GGA-PBE gives MnCoNi2 [F-43m] a volume of 12 Å³ per atom.